CaNiO2 (R-3m) was studied in r2SCAN, where its net spin moment equals 0.00 Bohr magnetons per atom.
Within r2SCAN+rVV10, Na2PdBr6 (I4/m) is found to have a net spin moment of 0.00 Bohr magnetons per atom.
Within PBEsol, Ba2 O12 Tl2 W3 (P1) is found to have a net spin moment of 0.00 Bohr magnetons per atom.
SnO2 (P2/m) was studied in HSE06, where its net spin moment equals 0.00 Bohr magnetons per atom.
As1 In3 Se4 Zn1 (P1) was studied in r2SCAN, where its net spin moment equals 0.00 Bohr magnetons per atom.
Be2 Ir2 Sr1 (I4/mmm) was studied in PBE, where its net spin moment equals 0.00 Bohr magnetons per atom.
Ba1 Cu1 O5 Sr3 (Cmcm) was studied in r2SCAN, where its net spin moment equals 0.00 Bohr magnetons per atom.
H4P3O2Br7 (P1) was studied in r2SCAN+rVV10, where its net spin moment equals 0.00 Bohr magnetons per atom.
Within r2SCAN, TaMnCo2 (P3m1) (remark: the magnetic order is undecided) is found to have a net spin moment of 1.25 Bohr magnetons per atom.
Ag2 Be1 I4 (I-42m) was studied in r2SCAN+rVV10, where its net spin moment equals 0.00 Bohr magnetons per atom.
AgSbSe2F6 (C2/c) was studied in r2SCAN, where its net spin moment equals 0.00 Bohr magnetons per atom.
Within r2SCAN+rVV10, KHSeO4 (P21/c) is found to have a net spin moment of 0.00 Bohr magnetons per atom.